Simulation summary

When Sr3Fe2O4Cl2 (space group I4/mmm) is calculated with r²SCAN+U, the modulus of rigidity is 43.8 GPa, the Young's modulus is 110 GPa, the Poisson ratio is 0.26, the calculated density is 4.62 g/cm^3, the modulus of hydrostatic compression is 66.5 GPa and the elastic anisotropy (universal index) is 1.2.